amorphous InGaZnO4, O atom (bonded to 1 In, 1 Ga and 2 Zn; 3.30 Å from the defect) at interstitial H (charge +1; as a hydroxyl; nearest metals In at 2.6 Å, In at 2.7 Å, Ga at 3.0 Å, Ga at 3.0 Å and Zn at 3.4 Å) by r2SCAN meta-GGA (remark: not checked against measurements; a learned potential made the glass; without the cell's charged background, about 0.2 eV higher per unit of positive charge; with the core hole its sign may differ) -> initial-state O 1s binding-energy shift (relative to its element's mean in the defect-free film) 0.26 eV, initial-state O 1s binding-energy shift (relative to the same atom without the defect) 0.05 eV